Calculated properties

LAK ΔSCF on r2SCAN geometries run on underdense amorphous InGaZnO4 of density 5.53 g/cm³, In atom (with a share of the trapped electrons; neighbours O at 2.06, 2.11 and 2.14 Å; nearest metal In at 2.87 Å; 2.76 Å from the defect) at an O vacancy (charge 0; the missing O was bonded to 3 In and 1 Ga; nearest metals In at 2.2 Å, Ga at 2.2 Å, In at 2.4 Å, In at 2.8 Å and In at 3.0 Å) (remark: not checked against measurements; a learned potential made the glass) finished: In 3d binding energy relative to the average for indium in the defect-free film = 0.01 eV